## PtGa (P213), (210) surface, ending in PtGa over PtGa and PtGa
DFT (r2SCAN) results
surface energy: 1.30 J/m²

## infinite-layer LaNiO$_2$(101) surface, top layer half a layer of O, then LaNiO
DFT (r2SCAN) results
surface energy: 1.09 J/m²

## TlTaS$_3$(100) surface (Pnma), top layer Tl (out of TlS), then S, half a layer of S, Ta, TlS, S (out of TlS) and Ta
DFT (r2SCAN) results
surface energy: 0.27 J/m²

## ScHf2Zr3N6 (C2/m), (001) surface, ending in half a plane of Zr over 3 N
DFT (r2SCAN) results
surface energy: 3.00 J/m²